Computed values

Crystal & Symmetry & Case & Theory & Result \\
\hline
TaNbN2 & P-3m1 & neutral N vacancy, 36-atom cell & r2SCAN+rVV10 & N(E) within ~0.4 eV of E$_F$ 0.358 states/eV per atom \\
Zn$_3$Mo$_2$O$_9$ & P2$_1$/m & point defect $\mathrm{S_{O}}$ (site 5 of 7), 1 out of 36 & HSE & substitution energy E$_{sub}$ 2.58 eV \\
Hf$_2$TiNi & P4/mmm & - & GGA-PBEsol & elastic stiffness c13 114.2 GPa; elastic stiffness c33 153.2 GPa; elastic stiffness c44 71.53 GPa; ν$_H$ 0.325; v$_L$ (polycrystal) 4.268 km/s; shear sound speed (polycrystalline) 2.174 km/s \\
Zn4Cd6SeSTe8 & P1 & - & PET-MAD-S 1.6 (machine-learned potential) & modulus of rigidity (Hill average) 17.39 GPa; polycrystalline Young's modulus (Hill) 46.07 GPa; maximum phonon frequency at Γ (simulation cell) 275.2 cm^-1; ΔH$_{mix}$ relative to Zn$_2$Cd$_3$SeTe$_4$ (Cm) and Zn$_2$Cd$_3$STe$_4$ (Cm) 0.201 meV atom⁻¹; ν$_H$ 0.325; v$_L$ (polycrystal) 3.460 km/s \\